Simulation summary

Q: What does PBE+D3(BJ) give for AgAlO2 (R3m) (at 4.5 GPa)?
A: The electron effective mass is 0.35 m_0.